crystal & space group & case & theory & result \\
\hline
MnAu$_5$Cu & P4/mmm & neutral Cu-site vacancy (V$_{\mathrm{Cu}}$), 28-atom supercell & vdW-DF-cx & density of states within about 0.4 eV of the Fermi level 0.326 states/eV per atom; spin polarisation near the Fermi level -18.47 %; net spin moment of the cell 18.66 μB; largest spin moment on one atom 4.208 μB \\
Sc$_4$GeN$_3$ & P6$_3$/mmc & substitutional Sn impurity at the Ge site (Sn$_{\mathrm{Ge}}$), 16.7% Sn doping & HSE06 & density of states within about 0.4 eV of the Fermi level 0.160 states/eV per atom \\
Sc$_3$AsTe$_3$ & P2$_1$/m & neutral Sc-site vacancy (V$_{\mathrm{Sc}}$) (next to 1 As and 5 Te), 28-atom supercell & PBEsol & density of states within about 0.4 eV of the Fermi level 0.368 states/eV per atom \\
Nb6FeSn & Pm-3 & - & r2SCAN-L & density of states within about 0.4 eV of the Fermi level 1.062 states/eV per atom \\
ordered MoGe$_{0.75}$Si$_{1.25}$ & P4mm & neutral Mo on the Ge site (Mo$_{\mathrm{Ge}}$) (site 3 of 3), 48-atom supercell & r2SCAN & density of states within about 0.4 eV of the Fermi level 0.223 states/eV per atom \\
CoCuAl & P21/m & neutral Cu-on-Co antisite, 24-atom cell & PBEsol & density of states within about 0.4 eV of the Fermi level 0.716 states/eV per atom; spin polarisation near the Fermi level -48.42 %; net spin moment of the cell 8.78 μB; largest spin moment on one atom 1.385 μB \\
1T-NbS$_2$ & - & substitutional Mg impurity at the Nb site (Mg$_{\mathrm{Nb}}$), 11.1% Mg doping & HSE06+D3(BJ) & density of states within about 0.4 eV of the Fermi level 0.328 states/eV per atom \\
Ti$_3$Nb$_2$Al$_2$C$_3$ & R$\bar{3}$m & neutral Al-site vacancy (V$_{\mathrm{Al}}$), 40-atom supercell & r2SCAN+D3(BJ)-ATM & density of states within about 0.4 eV of the Fermi level 0.406 states/eV per atom \\